Task: estimate the revPBE result for Ni2OSe (space group No. 166).
Answer: lowest optical phonon frequency at Γ (imaginary shown as negative) -102.7 1/cm